Simulation summary

tetragonal LaPdGa2Al4 (P4/mmm), Au_Pd defect, 1 of 4 replaced
functional: r2SCAN
lattice parameter a: 4.306 angstrom
unit cell dimension c: 8.179 angstrom
avg. dopant–NN distance (8 neighbors): 2.608 angstrom
volume change per atom: 0.651 %

MgPt2Si2 (C2/m)
functional: r2SCAN
lattice parameter a: 5.489 angstrom
lattice parameter b: 6.850 angstrom
unit cell dimension c: 4.811 angstrom
mass density: 9.487 g/cc
average nearest-neighbour interatomic distance: 2.501 angstrom
angle β between the conventional lattice vectors a and c: 114.4 deg

SrCuO6I (P312)
functional: HSE06
lattice parameter a: 5.104 angstrom
unit cell dimension c: 5.410 angstrom

trigonal V3WAl2C2 (P3m1), Mn_V defect (site 3 of 3), 1 of 12 replaced
functional: r2SCAN
lattice parameter a: 2.920 angstrom
unit cell dimension c: 13.21 angstrom
avg. dopant–NN distance (3 neighbors): 2.039 angstrom
volume change per atom: -0.011 %